Q: What does r2SCAN meta-GGA give for tetragonal Ag2Au9Sb (space group #123)?
A: The Fermi-level density of states is 0.28 per eV per atom.

Q: What does r2SCAN meta-GGA give for orthorhombic RaPdF4 (space group #36)?
A: The electron DOS effective mass is 9.4 m_0, the NC (300 K) is 7.3e+20 cm^-3, the E(next same-spin CB) − E(lowest CB) is 0.00 eV, the hole effective mass is 8.8 m_0, the hole density-of-states effective mass is 13 m_0 and the Nv at 300 K is 1.1e+21 cm^-3.

Task: estimate the r²SCAN+rVV10 result for C6H18CoHgN4S5Sb2 (space group P-1).
Answer: effective mass of electrons 39.00 m_0

Q: What does r²SCAN+rVV10 shifted to the HSE06 gap give for trigonal CaErInCl6 (space group #163)?
A: The n⊥c (λ = 589 nm) is 1.84 and the refractive index for 589 nm light polarised parallel to the c-axis is 1.83.

Q: What does HSE06 hybrid DFT give for spinel ZnIn2O4 (space group #227)?
A: The theoretical smallest valence-to-conduction band separation at the same k-point is 2.97 eV and the theoretical band gap with SOC is 2.95 eV.

Task: estimate the r²SCAN+rVV10 result for monoclinic K3Y2PaTe6 (space group #12).
Answer: magnetic polarization J 0.053 T and Fermi-level spin polarization 74 %

Task: estimate the r2SCAN meta-GGA result for hexagonal Nb4ZnC3 (space group #194).
Answer: CIELAB lightness L* 81, redness (a*) -3, CIE b* 0.00 and C* 3

Task: estimate the r²SCAN+rVV10 result for monoclinic Pt2TiS6 (space group #12).
Answer: ΔEf -0.75 eV atom⁻¹